Calculated properties

V_O near the a-Al2O3/a-InGa3Zn2O8 interface, depth in a-Al2O3 = 2.0 Å, relative to interface 1 by HISS (remark: one site in one model; one charge is only metastable; the defect moves or rebonds away from this site; an unsure charge correction; a lower structure may be missing; the same calculation in HSE06 missed its lab check) → +2/+1 trap level above the valence band edge of amorphous InGa3Zn2O8 5.97 eV, +2/0 trap level above the valence band edge of amorphous InGa3Zn2O8 4.47 eV
an O vacancy with added NH near the interface of amorphous HfO2 on amorphous InGa3Zn2O8, 0.2 Å into the amorphous HfO2 from interface 1 by HISS (remark: one site in one model; the glass itself may hold the carrier; the passivant doesn't stay bonded at the defect; includes a wider rearrangement of the stack; the same calculation in HSE06 missed its lab check) → +4/0 trap level above the valence band edge of amorphous InGa3Zn2O8 3.22 eV